First-principles data

Crystal, Symmetry, Functional, Result
NaLaCu2F8, I422, r²SCAN, hull distance 14 meV/atom; cohesive energy per atom 4.56 eV per atom; D_calc 4.59 g/cc
SrNi3Au2, P6/mmm, r²SCAN, computed Eg 0.0 eV
Ni5CuGe2, "Pbam, #55", r²SCAN, "abs. cross section per particle volume (small sphere in water, 400–700 nm) 19 μm²/μm³; abs. cross section per particle volume (small sphere in water, 700–1350 nm) 2.8 μm²/μm³"
K3Sc(BO3)2, "P-3m1, #164", r²SCAN, in-plane (ab) hole effective mass 1.2 m_e